Compound, Method, Remark, "ΔE_seg (reference: most stable solute site in bulk Ru, negative = segregation favored) [eV]"
grain-boundary diffusion of W along the (10-13)[1-210] symmetric tilt boundary of hcp Ru, DFT (PBEsol), the same calculation in r2SCAN missed its lab check, -0.31